Within rev-vdW-DF2, pyridine on clean Ni(100) (molecularly adsorbed at 1.04 per nm²) is found to have a shortest bond length between an N atom of the adsorbate and an Ni atom of the surface of 1.91 Å.